[PET-MAD-S 1.6 (machine-learned potential)] Ca2AgCuP2 (P-6m2): C44 = 37.77 GPa, Poisson's ratio (Voigt–Reuss–Hill average) = 0.239, longitudinal sound velocity v_l (polycrystalline) = 5.389 km s⁻¹, isotropic aggregate V_S = 3.155 km s⁻¹, elastic-constant Debye temperature T_D = 385.6 K
[PET-OMat-S (machine-learned potential)] Ti2NbMg (P4/mmm): C44 = 44.41 GPa, Poisson's ratio (Voigt–Reuss–Hill average) = 0.338, longitudinal sound velocity v_l (polycrystalline) = 4.634 km s⁻¹, isotropic aggregate V_S = 2.290 km s⁻¹, elastic-constant Debye temperature T_D = 287.9 K
[PET-OMAD-S (machine-learned potential)] ordered Al2CS0.5Se0.5 (I-4): C44 = 89.47 GPa, Poisson's ratio (Voigt–Reuss–Hill average) = 0.257, longitudinal sound velocity v_l (polycrystalline) = 7.774 km s⁻¹, isotropic aggregate V_S = 4.445 km s⁻¹, elastic-constant Debye temperature T_D = 586.0 K
[PET-OMat-S (machine-learned potential)] ordered Ga0.75Al0.25P0.75Sb0.25 (R3m): C44 = 35.51 GPa, Poisson's ratio (Voigt–Reuss–Hill average) = 0.252, Vickers hardness predicted by an empirical model = 5.685 GPa, longitudinal sound velocity v_l (polycrystalline) = 5.286 km s⁻¹, isotropic aggregate V_S = 3.043 km s⁻¹, elastic-constant Debye temperature T_D = 353.7 K
[PET-OMat-S (machine-learned potential)] LuRhH6 (R-3m): C44 = 19.30 GPa, Poisson's ratio (Voigt–Reuss–Hill average) = 0.274, longitudinal sound velocity v_l (polycrystalline) = 4.151 km s⁻¹, isotropic aggregate V_S = 2.315 km s⁻¹, elastic-constant Debye temperature T_D = 385.6 K
[PET-OMat-S+D3(BJ) (machine-learned potential)] Cs2CdCl2Br2 (I4/mmm): C44 = 2.37 GPa, Poisson's ratio (Voigt–Reuss–Hill average) = 0.346, longitudinal sound velocity v_l (polycrystalline) = 2.551 km s⁻¹, isotropic aggregate V_S = 1.238 km s⁻¹, elastic-constant Debye temperature T_D = 125.6 K
[PET-OMat-S (machine-learned potential)] V2Pd2C (R-3m): C44 = 62.68 GPa, Poisson's ratio (Voigt–Reuss–Hill average) = 0.297, longitudinal sound velocity v_l (polycrystalline) = 5.750 km s⁻¹, isotropic aggregate V_S = 3.091 km s⁻¹, elastic-constant Debye temperature T_D = 441.3 K
[SevenNet-l3i5+D3(BJ) (machine-learned potential)] MgCdZnO3 (R3m): C44 = 22.33 GPa, Poisson's ratio (Voigt–Reuss–Hill average) = 0.388, longitudinal sound velocity v_l (polycrystalline) = 5.464 km s⁻¹, isotropic aggregate V_S = 2.337 km s⁻¹, elastic-constant Debye temperature T_D = 330.4 K
[GGA-PBEsol] VMg3Se4 (P-43m): C44 = 5.52 GPa, max. atomic spin moment m_s = 2.306 μ_B, Poisson's ratio (Voigt–Reuss–Hill average) = 0.360, longitudinal sound velocity v_l (polycrystalline) = 3.082 km s⁻¹, isotropic aggregate V_S = 1.441 km s⁻¹, elastic-constant Debye temperature T_D = 159.4 K
[PET-OMat-S (machine-learned potential)] Pb2MgSn2S5 (R-3m): C44 = 40.09 GPa, Poisson's ratio (Voigt–Reuss–Hill average) = 0.294, longitudinal sound velocity v_l (polycrystalline) = 3.972 km s⁻¹, isotropic aggregate V_S = 2.147 km s⁻¹, elastic-constant Debye temperature T_D = 246.1 K
[PET-OMat-S (machine-learned potential)] LuMgTi4Co6 (I4/mmm): C44 = 59.66 GPa, Poisson's ratio (Voigt–Reuss–Hill average) = 0.310, longitudinal sound velocity v_l (polycrystalline) = 5.294 km s⁻¹, isotropic aggregate V_S = 2.776 km s⁻¹, elastic-constant Debye temperature T_D = 383.6 K
[LDA] Cs2KIrH6 (Fm-3m): C44 = 16.05 GPa, Poisson's ratio (Voigt–Reuss–Hill average) = 0.292, longitudinal sound velocity v_l (polycrystalline) = 3.005 km s⁻¹, isotropic aggregate V_S = 1.628 km s⁻¹, elastic-constant Debye temperature T_D = 215.2 K